Calculations on the In_Sn–In_Sn center in rutile stannic oxide (space group P42/mnm, #136) (charge +1, spin 3/2, about C1 symmetry, nucleus: In with 6 O at 2.06 to 2.29 Å, part of the defect, 2.22 Å from the atom with the most spin) with DFT-HSE06 (remark: a lower, rearranged state exists; a state with opposed spins is lower; the ground state is unsure) yield a quadrupole coupling eQVzz/h of ¹¹⁵In of 162 MHz, a field-gradient asymmetry η of 0.59, a net spin on the atom (in its Voronoi cell) of -0.008 electrons, a net s spin on the atom (in its PAW sphere) of -0.005 electrons and a net p spin on the atom (in its PAW sphere) of -0.009 electrons.
With HSE06 ΔSCF on r2SCAN+rVV10 geometries, we obtain for an O atom (bonded to 2 H, and to Ti of the surface; donating 2 H bonds to O) of intact adsorbed H2O on clean anatase TiO2(101) (adsorbate coverage of 0.86 per nm²) a core-level O 1s binding energy (from the vacuum level of the adsorbate-free surface, calibrated to one measured line) of 539.45 eV and a core-level O 1s binding-energy shift (relative to the substrate's own line) of 3.81 eV.
Calculations on solid Cu(C5H2F7N2)2 (C5H2F7N2 has SMILES N=C(C(F)=C([NH-])C(F)(F)F)C(F)(F)F) (molecular solid, P42/n, 4 f.u. per primitive cell) with r2SCAN+rVV10//rev-vdW-DF2 (remark: the same calculation in rev-vdW-DF2 missed its lab check on differences between like compounds) yield a static sublimation energy (no vibrations) of 140.9 kJ/mol and a sublimation enthalpy at 298 K of 136.3 kJ/mol.
Calculations on the removal of CO from gaseous HfF4(CO) to leave HfF4 with CCSD(T)//ωB97X-D3(BJ) (remark: not checked against measurements) yield a bond dissociation energy at 0 K of 0.29 eV.
Calculations on H_i migration in tantalum metal (space group P42/mnm, #136) with r2SCAN+rVV10 on rescaled r2SCAN geometries (remark: the same calculation in r2SCAN missed its lab check on activation energies) yield a migration barrier for diffusion along [001] (without zero-point energy) of 0.50 eV and a migration barrier for diffusion along [001] (with zero-point energy from r2SCAN) of 0.48 eV.
Calculations on a shorted capacitor of polar (Pca21) Hf0.5Zr0.5O2 (001) between Mo(110) electrodes (8 cation planes thick, ordered alloy, bcc Mo strained to fit the film, abrupt single-domain model, polarization counted from cubic fluorite, with V in place of all the outermost cations and 1/2 O added for each outermost cation at its top interface, polarized away from the top interface) with r2SCAN+rVV10 (remark: not checked against measurements) yield an out-of-plane polarization in the film's middle as a share of the bulk's of 88 %.
With ωB97X-D3(BJ), we obtain for gaseous W(NH2NH)Br4 a dipole moment of 5.01 D.
Calculations on the reaction Hf(SCH3)2* + 2 F* → Hf vacancy + HfF2(SCH3)2(g) at a top Hf atom (originally bonded to 6 F; already out on the surface, 6.3 Å from its lattice site) on fluorine-terminated m-HfO2(-111) with a F surface density of 18.3 nm⁻² (reconstructed surface, 1.31 nm² cell) with rev-vdW-DF2//r2SCAN+rVV10 (remark: not checked against measurements; includes a rearrangement of the surface; the surface has many rebuilt forms, and lower ones may exist; the surface is metastable, as it has a lower form) yield a desorption energy of the etch product of 2.90 eV.
Calculations on the ligand transfer Cl* + Ga(CH3)3 → CH3* + GaCl(CH3)2, which hands CH3 to a top Hf atom (originally bonded to 4 O and 3 Cl) on Cl-covered monoclinic HfO2(-111), 9.2 Cl atoms/nm² (1.31 nm² supercell) with transition-state theory on RPBE//r2SCAN+rVV10 (remark: r2SCAN+rVV10 missed its lab check on barriers; a lower path may exist; includes the strain of a crowded layer; the saddle may be that of another motion) yield a log10 of the rate of crossing the barrier in s⁻¹ (from the gas at 1 Torr, per free site, 150 °C) of -28.6, a log10 of the rate of crossing the barrier in s⁻¹ (from the gas at 1 Torr, per free site, 250 °C) of -23.4 and a log10 of the rate of crossing the barrier in s⁻¹ (from the gas at 1 Torr, per free site, 350 °C) of -19.9.
With PBEsol ΔSCF on HSE06 geometries, we obtain for a Ga atom (bonded to 4 O at 1.81 to 1.96 Å; 2.9 Å from the defect's centre; 0.1 Å into the amorphous InGaZn4O7 from the interface) at an O vacancy with added F (charge +1; 0.3 Å into the amorphous Al2O3 from the interface) in a stack of amorphous Al2O3 on amorphous InGaZn4O7 (remark: atoms' shifts narrowly missed their lab check; one small model of the interface) a core-level Ga 2p binding-energy shift (relative to the same atom without the defect) of 0.43 eV, an initial-state part of the Ga 2p shift (relative to the same atom without the defect) of 0.46 eV and a final-state (screening) part of the Ga 2p shift (relative to the same atom without the defect) of -0.03 eV.
With HSE06-D3(BJ)//r2SCAN+rVV10, we obtain for the ligand transfer F* + CH3COOH → CH3COO* + HF, which hands CH3COO to a top Hf atom (originally bonded to 6 F) on HfF4(100) (1.52 nm² supercell) (remark: not checked against measurements) an adsorption energy before reaction (negative if bound) of -1.76 eV, a reaction energy (from the separated reactants to the adsorbed products, before desorption) of -0.82 eV and a reaction energy (from the separated reactants to the separated products, in the surface's lowest form found) of -0.79 eV.
With DFT-HSE06, we obtain for an Ir_La center in A-type lanthanum(III) oxide a zero phonon line (hole capture at charge -1) of 2.70 eV, a relaxation energy (hole capture at charge -1) of 1.04 eV, a mean phonon energy (hole capture at charge -1) of 63 meV, a lower bound on the Huang Rhys factor (hole capture at charge -1) of 16.6, a classical barrier to nonradiative capture (hole capture at charge -1) of 0.66 eV and an emission peak if radiative (hole capture at charge -1) of 1.66 eV.
Calculations on RuH2(PF3)4* → RuH(PF3)4* + H* on Al/Ru-terminated RuAl(110) with optB88-vdW//rev-vdW-DF2 (remark: the same calculation in rev-vdW-DF2 missed its lab check; an earlier saddle may be higher; further bonds break past the saddle; the top lies below the separated reactants or products) yield an energy of the transition state relative to the gas-phase reactant of -1.33 eV.
With DFT-PBEsol, we obtain for (110) cleavage through a layer of interstitial H in elemental iron (space group Im-3m, #229) (Γ_H = 4.55 nm⁻² (1 per 4 primitive 2D cells), cell charge q = 0, cleaved between atomic planes spaced by 1.97 Å) a largest atomic magnetic moment (at a rigid opening of 0.25 Å) of 2.37 μB, a largest atomic magnetic moment (at a rigid opening of 0.45 Å) of 2.43 μB, a largest atomic magnetic moment (at a rigid opening of 0.53 Å) of 2.45 μB, a largest atomic magnetic moment (at a rigid opening of 0.65 Å) of 2.47 μB, a largest atomic magnetic moment (at a rigid opening of 0.9 Å) of 2.51 μB and a largest atomic magnetic moment (at a rigid opening of 1.4 Å) of 2.54 μB.
With rev-vdW-DF2, we obtain for the band of the C-H stretch of CH bonded to three C (16 modes per cell) on diamond(111), with one H on each top C atom (0.9 nm² cell) (remark: not checked against measurements) an infrared intensity (per cell, field normal to the surface) of 210 km/mol.
Calculations on IrH(PF3)4* → Ir(PF3)4* + H* on Ir(111) precovered with 3.7 N/nm² (supercell area of 1.61 nm²) with harmonic transition-state theory on optB88-vdW//rev-vdW-DF2 (remark: the same calculation in rev-vdW-DF2 missed its lab check on clean surfaces' barriers; an adsorbed state may be short-lived; the barrier may be too low, as DFT didn't follow the whole path) yield a log10 of the forward rate constant in s⁻¹ (200 °C) of 7.1, a log10 of the forward rate constant in s⁻¹ (300 °C) of 8.0, a log10 of the forward rate constant in s⁻¹ (400 °C) of 8.6 and a log10 of the backward rate constant in s⁻¹ (300 °C, per site at unit coverages) of 5.0.
Calculations on a substrate-free layer, 4.1 nm thick, parallel to the (001) plane of tantalum monoarsenide (space group I41md, #109) (28-atomic-layer slab, asymmetrically terminated, topmost layer Ta) with RPBE on rescaled r2SCAN geometries (remark: the relaxation wasn't fully converged) yield a density of states at the Fermi level of 0.209 states/(eV atom).
With ωB97M-V/SMD//B3LYP-D4, we obtain for the first intermediate in the aqueous cleavage of the Si-O bond of SiF-O at a corner of the prism Si6O9, on the edge between its two triangles, whose other corners bear H (a cluster model of SiO2) by F⁻ (3 further explicit waters, etchant at 1 mol/L, associative path; at this point: adduct) a Si-O Wiberg bond order (bond to the leaving group) of 0.64, an intrinsic atomic orbital charge on the central Si of 1.96 e and an intrinsic atomic orbital charge on the leaving O of -1.01 e.
With HISS, we obtain for near-interface N_O plus F in an a-HfO2/a-In2O3 stack (d_int = 0.6 Å (in a-In2O3, from interface #1)) (remark: one site in one model; one charge is only metastable; the glass itself may hold the carrier; the defect moves or rebonds away from this site; includes a wider rearrangement of the stack; an unsure charge correction; its depth differs with its charge; the same calculation in HSE06 missed its lab check) a transition level above valence band of amorphous In2O3 (+3/+2) of 3.51 eV.
With ωB97X-D3(BJ), we obtain for the ReCl4 + SiCl4 abstraction channel of the gas-phase ReCl5 + SiCl3 reaction a Re-Cl distance (reacting bond in the first reactant) of 2.29 Å, a Re-Cl Mayer bond order (reacting bond in the first reactant) of 1.04 and a Hirshfeld charge on the Re in the first reactant of 0.46 e.
Calculations on an O atom (bonded to 2 Ga and 1 Zn at 1.81 to 2.03 Å) in a-Ga-Zn-O (cation ratio Ga:Zn = 2:1) (melt-quench model no. 7, without defects) with LAK on r2SCAN geometries (remark: such values missed their lab check; a learned potential made the glass) yield a quadrupole coupling C_Q of ¹⁷O of -4.08 MHz.
Calculations on a N_i center in ruthenium oxide (space group P42/mnm, #136) (most stable, N replaces an O atom and kicks it out, 1 O around N, host O displaced off lattice sites, N chemical potential from N2 molecules in the gas phase) with PBEsol on rescaled r2SCAN geometries (remark: not checked against measurements; run without spin, though r2SCAN would give the crystal moments) yield a solution energy (without zero-point energy) of 3.60 eV and a solution energy (with zero-point energy from r2SCAN) of 3.63 eV.
Calculations on the aqueous conversion of [Ru(C10H12N2O8)(H2O)]²⁻ (octahedral, singlet, ligand bound by 2 amine N and 3 carboxyl O) to [Ru(C10H12N2O8)]²⁻ (octahedral, singlet, ligand bound by 2 amine N and 4 carboxyl O) (balanced by liquid water; ligand, in any protonation state: ethylenediaminetetraacetate) with ωB97M-V/SMD//B3LYP-D4 with 12 explicit outer waters and a learned potential's vibrations (remark: not checked against measurements; unsure by about 10 kJ/mol) yield a standard Gibbs energy change at 25 °C of 28.0 kJ/mol.
With HSE06-D3(BJ)//r2SCAN+rVV10, we obtain for the etch step *InF4 + HCl(g) → *InF4-Cl + H (on 1 F) (HCl splitting its H-Cl bond) on bixbyite In2O3(111) fluorinated to 10.1 F nm⁻² (cell area 1.78 nm²) (remark: not checked against measurements; a barrierless path may exist; the surface has many forms, and lower ones may exist) an activation barrier (from the adsorbed state) of 0.02 eV and a transition-state energy (relative to the separated reactants) of -0.36 eV.
With DFT-HSE06, we obtain for a Si vacancy near the interface of nitridated SiO2 with the polar faces of 4H-SiC (6.4 Å into the 4H-SiC from interface 2, the C face, (000-1), of 4H-SiC against nitrided SiO2, at a site bonded to 4 C) (remark: one site in one model; the defect moves or rebonds away from this site) a net spin moment (charge state +1) of 1 μB, a shortest distance across the vacancy, C-C (charge state +1) of 1.57 Å and a largest Hirshfeld spin of one atom, on C (charge state +1) of 0.51 μB.
With DFT-PBEsol, we obtain for the band of the Si-O stretch of O bonded to Hf and Si (mixed with the Hf-O stretch of O bonded to Hf and Si; one mode per cell) at the reacting site before the step O-HfBr3* + H2O → O-HfBr2(OH)* + HBr (earlier: HfBr4 binds at O-H and loses Br as HBr) on OH-terminated α-cristobalite SiO2(101) with 4.9 single Si-OH groups per nm² (1.6 nm² surface cell) (remark: not checked against measurements) an infrared intensity (per cell, field normal to the surface) of 380 km/mol.
With r2SCAN+rVV10 on r2SCAN geometries, we obtain for Co_i in amorphous La2O3 (average of the lowest-energy sites of the cells) (remark: not checked against measurements; a learned potential made the glass; charge or spin leaves the guest in some cells) a transition level above valence band (+1/0) of 3.02 eV.
Calculations on an N atom (bonded to 1 Si at 1.77 Å and 3 Ga at 1.93 to 2.00 Å; bonded to the added Si; 1.6 Å into the GaN from the interface at the Ga face (0001) of GaN) at a Ga dangling bond (backed by three N) with Si in place of the Ga (charge +1; spin moment 1 μB; 0.9 Å into the GaN from the interface at the Ga face (0001) of GaN) in a stack of SiO2 on the polar planes of GaN with HSE06 ΔSCF (remark: atoms' shifts narrowly missed their lab check; one small model of the interface; the mean of any spin-split line) yield a core-level N 1s binding-energy shift (relative to the same atom without the defect) of 1.16 eV.
Calculations on the reaction N-H* + ZrCp(NMe2)3 → N-Zr(NMe2)3* + CpH (first ligand exchange) on (0001)-oriented beta-Si3N4 with surface concentrations of 6.0 NH2/nm2 and 6.0 NH/nm2 (cell area 1.50 nm²) with HSE06-D3(BJ)//r2SCAN+rVV10 yield a calculated gap of the thin slab with its surface states (before the step) of 4.14 eV, a highest occupied level of the slab (before the step, relative to vacuum) of -4.86 eV, a lowest unoccupied level of the slab (before the step, relative to vacuum) of -0.73 eV, a calculated gap of the thin slab with its surface states (after the step, with any gaseous product gone) of 4.12 eV, a highest occupied level of the slab (after the step, with any gaseous product gone, relative to vacuum) of -4.96 eV and a lowest unoccupied level of the slab (after the step, with any gaseous product gone, relative to vacuum) of -0.84 eV.
Calculations on the reaction I* + H* → HI(g) (recombinative desorption) at facing atoms of two dimer rows (Si-I and Si-H) on otherwise clean Si(001)-2×1 (2.36 nm² cell) with r2SCAN+rVV10 (remark: a state with two lone dangling bonds may have a lower, spin-polarized form) yield a zero-point correction to the reaction energy (to the separated products) of -0.11 eV.
Calculations on a Ga dangling bond backed by two As atoms and one O atom near the Al2O3 interface with the cation-terminated (001) face of In0.5Ga0.5As (0.5 Å into the In0.5Ga0.5As from interface 2, the lower cation-terminated (001) face of In0.5Ga0.5As against Al2O3, total charge 0, reaction: Ga-H + HCl → Ga-Cl + H2) with r2SCAN+rVV10 (remark: one path at one site in one model; not checked against measurements) yield a reaction energy from separated reactants to separated products of -1.32 eV.
With DFT-r2SCAN, we obtain for an O atom (bonded to 3 Ga; 2.62 Å from the defect) at interstitial H (charge -1; as H on metal; nearest metals Ga at 1.5 Å, Ga at 2.5 Å, Ga at 2.8 Å, Ga at 2.9 Å and Ga at 2.9 Å) in a-Ga-Zn-O (cation ratio Ga:Zn = 5:1) (remark: not checked against measurements; a learned potential made the glass; usually not the lowest form at this charge; includes a lasting rearrangement of the glass; without the cell's charged background, about 0.2 eV higher per unit of positive charge; with the core hole its sign may differ) an initial-state O 1s binding-energy shift (relative to its element's mean in the defect-free film) of -0.12 eV and an initial-state O 1s binding-energy shift (relative to the same atom without the defect) of -0.11 eV.